hafnia [Pca2₁], Y atom occupying a Hf lattice site neighboring a Zr atom occupying a Hf lattice site, charge +1, spin 1, about C1 symmetry, nucleus: O with 2 Hf at 2.02 to 2.12 Å and 1 Y at 2.42 Å, 2.34 Å from the atom with the most spin | DD-PBE0 on HSE06 geometries (remark: the electron may be partly the host's own) | isotropic ¹⁷O hyperfine coupling a: -19.4 MHz | axial ¹⁷O hyperfine coupling b (A∥ = a + 2b): -29.6 MHz | quadrupole coupling eQVzz/h of ¹⁷O: -6.09 MHz | net spin on the atom (in its Voronoi cell): 0.372 electrons
hafnon (hafnium silicate), Ti atom occupying a Hf lattice site neighboring the Hf vacancy, charge -1, spin 1/2, about C1 symmetry, nucleus: O with 1 Si at 1.63 Å and 2 Hf at 2.11 to 2.33 Å, 2.69 Å from the atom with the most spin | PBEsol on HSE06 geometries (remark: this charge is never the stable one) | isotropic ¹⁷O hyperfine coupling a: -5.58 MHz | axial ¹⁷O hyperfine coupling b (A∥ = a + 2b): -9.70 MHz | quadrupole coupling eQVzz/h of ¹⁷O: 2.72 MHz | net spin on the atom (in its Voronoi cell): 0.059 electrons
alpha-Al2O3 [R-3c], interstitial Rh, charge 0, spin 1/2, about C1 symmetry, nucleus: O with 4 Al at 1.91 to 2.06 Å and 1 Rh at 2.26 Å, 2.26 Å from the atom with the most spin | r²SCAN on HSE06 geometries (remark: in a test radical the isotropic part was over 25% off the all-electron value) | isotropic ¹⁷O hyperfine coupling a: -62.4 MHz | axial ¹⁷O hyperfine coupling b (A∥ = a + 2b): -9.66 MHz
m-zirconium dioxide, Nb atom occupying a Zr lattice site neighboring a Si atom occupying a Zr lattice site, charge 0, spin 1/2, about C1 symmetry, nucleus: O with 3 Zr at 2.13 to 2.21 Å and 1 Nb at 2.24 Å, 2.24 Å from the atom with the most spin | PBEsol on HSE06 geometries | isotropic ¹⁷O hyperfine coupling a: 2.62 MHz | axial ¹⁷O hyperfine coupling b (A∥ = a + 2b): -1.98 MHz | quadrupole coupling eQVzz/h of ¹⁷O: -1.41 MHz | net spin on the atom (in its Voronoi cell): 0.030 electrons
quartz (silica) [P3₂21], Hf atom occupying a Si lattice site neighboring a P atom occupying a Si lattice site, charge 0, spin 1/2, about C1 symmetry, nucleus: O with 1 Si at 1.63 Å, 1 P at 1.73 Å and 1 Hf at 2.82 Å, 1.73 Å from the atom with the most spin | HSE06 (remark: this charge is never the stable one) | isotropic ¹⁷O hyperfine coupling a: -161 MHz | axial ¹⁷O hyperfine coupling b (A∥ = a + 2b): -27.8 MHz | quadrupole coupling eQVzz/h of ¹⁷O: -6.00 MHz | field-gradient asymmetry η: 0.54 | net spin on the atom (in its Voronoi cell): 0.174 electrons | net s spin on the atom (in its PAW sphere): 0.018 electrons
ordered Hf₀.₅Zr₀.₅O₂ [Pc], Rh atom occupying a Hf lattice site, polar orthorhombic phase, Hf and Zr in alternate (001) planes, charge 0, spin 1/2, about C1 symmetry, nucleus: O with 1 Hf at 2.02 Å and 2 Zr at 2.02 to 2.13 Å, 2.81 Å from the atom with the most spin | PBEsol on HSE06 geometries | isotropic ¹⁷O hyperfine coupling a: -6.41 MHz | axial ¹⁷O hyperfine coupling b (A∥ = a + 2b): -2.90 MHz | net spin on the atom (in its Voronoi cell): 0.020 electrons
monoclinic gallium(III) oxide, N atom occupying an O lattice site neighboring a Zn atom occupying a Ga lattice site, charge +3, spin 1/2, on the Ga site with 4 O at a mean 1.84 Å and the O site with 3 Ga at a mean 1.91 Å, about Cs symmetry, nucleus: O with 3 Ga at 1.81 to 1.95 Å, 3.04 Å from the atom with the most spin | DD-PBE0 on HSE06 geometries | isotropic ¹⁷O hyperfine coupling a: -3.67 MHz | axial ¹⁷O hyperfine coupling b (A∥ = a + 2b): -1.56 MHz | quadrupole coupling eQVzz/h of ¹⁷O: 6.67 MHz | net spin on the atom (in its Voronoi cell): 0.005 electrons
rutile tin dioxide, Ga atom occupying a Sn lattice site neighboring a N atom occupying an O lattice site, charge -1, spin 1/2, about C2v symmetry, nucleus: O with 3 Sn at 2.05 to 2.07 Å, 3.22 Å from the atom with the most spin, mean of 2 alike | DD-PBE0 on HSE06 geometries | isotropic ¹⁷O hyperfine coupling a: 2.39 MHz | axial ¹⁷O hyperfine coupling b (A∥ = a + 2b): 0.30 MHz | quadrupole coupling eQVzz/h of ¹⁷O: 6.34 MHz | net spin on the atom (in its Voronoi cell): -0.003 electrons